r2SCAN meta-GGA gives Ca2MgPd2 (No. 71) (r²SCAN geometry, a < b < c setting) a specific Sharvin conductance, (111) plane of 0.551 ×10¹⁵ S/m².
HSE06 hybrid DFT predicts that AuTlSb (No. 33) (r²SCAN geometry, c < a < b setting) (remark: without dispersion, so weakly bound layers or chains may lie too far apart) has a specific Sharvin conductance, (001) plane of 0.0947 ×10¹⁵ S/m², a specific Sharvin conductance, (100) plane of 0.0824 ×10¹⁵ S/m², a specific Sharvin conductance, (010) plane of 0.136 ×10¹⁵ S/m², a specific Sharvin conductance, (110) plane of 0.0980 ×10¹⁵ S/m², a specific Sharvin conductance, (101) plane of 0.0957 ×10¹⁵ S/m² and a specific Sharvin conductance, (011) plane of 0.108 ×10¹⁵ S/m².
LAK gives CaPtIn2 (Cmcm) (r2SCAN structure, axes a < c < b) a specific Sharvin conductance, (111) plane of 0.493 ×10¹⁵ S/m².
HSE06 hybrid DFT gives Zr6CuBi2 (No. 189) (r2SCAN-optimized geometry) a specific Sharvin conductance, (0001) plane of 0.643 ×10¹⁵ S/m², a specific Sharvin conductance, (10-10) plane of 0.202 ×10¹⁵ S/m², a specific Sharvin conductance, (11-20) plane of 0.204 ×10¹⁵ S/m² and a specific Sharvin conductance, (10-11) plane of 0.571 ×10¹⁵ S/m².
r2SCAN + SOC gives L12 NbZn3 (Pm-3m) (remark: not checked against measurements) a specific Sharvin conductance, (001) plane of 0.491 ×10¹⁵ S/m², a specific Sharvin conductance, (110) plane of 0.504 ×10¹⁵ S/m², a specific Sharvin conductance, (111) plane of 0.478 ×10¹⁵ S/m² and a mean ballistic G/A, averaged over all planes of 0.499 ×10¹⁵ S/m².
r2SCAN + SOC gives 1T-NiTe2 (P-3m1) (r2SCAN structure) (remark: without dispersion, so weakly bound layers or chains may lie too far apart) a specific Sharvin conductance, (0001) plane of 0.482 ×10¹⁵ S/m², a specific Sharvin conductance, (10-10) plane of 0.483 ×10¹⁵ S/m², a specific Sharvin conductance, (11-20) plane of 0.491 ×10¹⁵ S/m² and a specific Sharvin conductance, (10-11) plane of 0.472 ×10¹⁵ S/m².
DFT (PBEsol) predicts that BaZnSi (P63/mmc) (r2SCAN structure) has a specific Sharvin conductance, (0001) plane of 0.0994 ×10¹⁵ S/m², a specific Sharvin conductance, (10-10) plane of 0.199 ×10¹⁵ S/m², a specific Sharvin conductance, (11-20) plane of 0.200 ×10¹⁵ S/m² and a specific Sharvin conductance, (10-11) plane of 0.192 ×10¹⁵ S/m².
DFT (PBEsol) gives Ga (Cmcm) (remark: not checked against measurements; the lattice has imaginary phonons at 295 K in one or more functionals) a specific Sharvin conductance, (001) plane of 1.26 ×10¹⁵ S/m², a specific Sharvin conductance, (100) plane of 0.974 ×10¹⁵ S/m², a specific Sharvin conductance, (010) plane of 1.02 ×10¹⁵ S/m², a specific Sharvin conductance, (110) plane of 0.990 ×10¹⁵ S/m², a specific Sharvin conductance, (101) plane of 1.15 ×10¹⁵ S/m² and a specific Sharvin conductance, (011) plane of 1.20 ×10¹⁵ S/m².